Calculated properties

We ran RPBE on N at the Σ19 symmetric tilt GB with boundary plane (116) and tilt axis [11̄0] in bcc Mo (solute concentration per unit boundary area: 1.63 nm⁻²) (remark: the same calculation in r2SCAN missed its lab check) and found that its ΔE_seg of the lowest-energy segregation site vs. the most stable bulk Mo site (negative = favourable) is -1.89 eV.